Calculated properties

interstitial O in amorphous In-Zn-O with an In/Zn atomic ratio of 5/1 (at a site where it rests at charge 0 as a peroxide ion, with O bonded to In at 2.31 Å, In at 2.36 Å, In at 2.42 Å, and O bonded to Zn at 2.06 Å, In at 2.20 Å, In at 2.39 Å) was studied in DFT-r2SCAN (remark: a learned potential made the glass; not checked against measurements, and a related check on crystals missed; one site in one model), where its E(0/-2) - E_VBM equals 0.83 eV.

Within PBEsol + Landauer transport, Zn at the (10-13)[1-210] symmetric tilt grain boundary in hcp Ru (substituting for Ru, 2.25 solute atoms per nm²) (remark: the same calculation in r2SCAN missed its lab check on pure metals' clean boundaries; may not be converged) is found to have a segregation-induced change in GB specific resistance of 0.139 fΩ m², a specific resistance of 0.459 fΩ m², a mean reflection coefficient for electrons of 44.5 % and an areal Landauer conductance of 0.9694 ×10¹⁵ S/m².

solid Ga(C₄H₁₁N)H₃ (SMILES of C₄H₁₁N: CC(C)(C)N) (molecular crystal, orthorhombic, sp. gr. Pnma, 4 f.u. per unit cell) was studied in rev-vdW-DF2 (remark: this method missed its lab check on differences between like compounds; this functional's sublimation energies depend on the pseudopotentials), where its sublimation energy at 0 K without ZPE equals 82.8 kJ mol⁻¹, its ΔH_sub(298 K) estimated as ΔE_static − 2RT equals 77.9 kJ mol⁻¹, its negative of the intermolecular lattice energy equals 88.3 kJ mol⁻¹ and its negative of the intramolecular strain energy in the crystal equals -5.4 kJ mol⁻¹.

Within r2SCAN with semicore states, an In atom (bonded to 5 O at 2.04 to 2.27 Å) in amorphous InGaZnO4 of low density (4.75 g/cm³) (defect-free, quenched sample 4) (remark: such values missed their lab check, which had only other elements; a learned potential made the glass) is found to have a ¹¹⁵In nuclear quadrupole coupling constant (C_Q) of 270 MHz.